{"formula": "AlNbMn2", "sg": "Fm-3m", "xc": "DFT-PBEsol", "formation energy per atom [eV/atom]": -0.2}
{"formula": "BeYO2F", "sg": "Pnma", "xc": "DFT-r2SCAN", "formation energy per atom [eV/atom]": -3.4}
{"formula": "TiHfAuO5", "sg": "Cmm2", "xc": "r2SCAN+U", "formation energy per atom [eV/atom]": -2.7}
{"formula": "HfMn3Co3Ni", "sg": "R-3m", "xc": "OFR2", "formation energy per atom [eV/atom]": -0.2}